| Crystal | Space group | Case | Theory | Remark | Maximum zone-center phonon frequency (no LO-TO splitting) [1/cm] |
|---|---|---|---|---|---|
| LaMo2Si2C | P4/mmm | +2.4% uniaxial strain along [110] | PBEsol | without LO-TO splitting | 530 |
| CoPd3 | P4/mmm, No. 123 | - | CHGNet 0.3.0 (machine-learned potential) | without LO-TO splitting | 157 |
| Hg4SnSe3Te2 | R3m, No. 160 | - | PET-OMAD-S (machine-learned potential) | without LO-TO splitting | 142 |
| Li2PbGeS3Se | Cm, No. 8 | - | r2SCAN | without LO-TO splitting | 387 |
| WO2Cl2 | Pmc21, No. 26 | -1% (100) biaxial strain | r2SCAN+rVV10 | without LO-TO splitting | 1019 |
| LaBN2 | R-3m, No. 166 | -1.5% (10-10) biaxial strain | PBEsol | without LO-TO splitting | 1705 |
| Mg2CdZnSe4 | Cm, No. 8 | - | PBEsol | without LO-TO splitting | 301 |
| NiB4 | R-3m, No. 166 | +1% (0001) biaxial strain | HSE06 | without LO-TO splitting | 983 |